Calculated properties

According to DFT-r2SCAN, magnesium sulfide (P63mc) has a calculated minimum direct energy gap of 4.154 eV.
According to SG4, iron diboride (Pmmn) (constrained to the RuB2 lattice) has a density of states N(E) averaged over approximately E_F ± 0.2 eV of 0.353 states/eV per atom.
At the r²SCAN0 level, C5BCl2MnO5 (Fdd2) shows a calculated energy band gap of 6.11 eV.
At the DFT-HSE06 level, Li2ThBi2 (P-3m1) shows a volume per atom of 28.2 Å³ per atom.
At the SCAN0 level, Hg3ZnSe2Te2 (R3m) shows a calculated energy band gap of 0.52 eV.
At the DFT-PBEsol level, K2MnS2 (Ibam) (+0.75% uniaxial strain along [100]) shows an electron effective mass of 3.86 m_0.
At the DFT-PBEsol level, Zn2GePbAs4 (I-42m) shows a volume per atom of 24.3 Å³ per atom.
At the DFT (LDA) level, TaCo (Cmcm) (remark: doubtful: it includes the strain energy of another functional's geometry) shows an enthalpy of formation of -0.27 eV per atom.
According to DFT-PBEsol, USbBi (P4/nmm) (+3.6% biaxial strain in the (001) plane) has an a-axis length of 4.509 Å, a c-axis length of 8.476 Å, a calculated density of 10.96 g/cm3, a ⟨d_NN⟩ of 3.088 Å, a minimum first-shell distance around Sb of 3.038 Å and a maximum first-shell Sb–neighbour separation r_max of 3.215 Å.
According to DFT-PBEsol, VMnIrCo (Pmmm) has a net spin moment of 0.32 μB/atom.
According to PBEsol+DMFT, La2Mn2O5 (Pbam) (+1.5% shear strain between [001] and [010]) has a calculated energy band gap of 0.00 eV.
According to DFT-PBEsol, Y2ZnN (Cmcm) (constrained to the In2ZnN lattice) has a density of states N(E) averaged over approximately E_F ± 0.2 eV of 0.462 states/eV per atom.
At the SCAN level, BaPb4Te5 (Immm) (remark: doubtful) shows a hole effective mass (harmonic mean over directions) of 0.172 m_0.
At the WC level, MnSn6 (Cmcm) shows a density of states N(E) averaged over approximately E_F ± 0.4 eV of 0.623 states/eV per atom, a degree of spin polarisation around E_F of -14.69 % and a maximum local spin moment of 3.132 μB.
At the MACE-MPA-0 (machine-learned potential) level, Mg5SSeTe3 (R3m) shows a wavenumber of the lowest-lying optical phonon at the Brillouin zone centre (negative if imaginary) of 26.47 cm⁻¹.
At the HSE06+D3(BJ) level, C4H4GaI3N2 (P-1) ((010) biaxial strain, ε = -1.2%) shows a calculated energy band gap of 3.30 eV.